First-principles data

Task: estimate the r2SCAN result for Pb2Sn2Se3Te (Pmm2).
Answer: volume 30.0 Å³ per atom

Q: What does HISS give for Ta2W2O11 (R-3m)?
A: The calculated smallest direct gap is 5.099 eV.